Calculated properties

Formula  Space group  System  Method  Remark  Surface energy [J/m2]
TiRhAs  F-43m  (110) surface, 8.2 Å film  SCAN+rVV10  doubtful: it includes the strain energy of another functional's geometry  2.1
BaLaAl₂Ge₂ (barium lanthanum aluminum germanide)  P3̄m1  (112̄0) face, 4.3 Å film  DFT-r2SCAN  -  0.9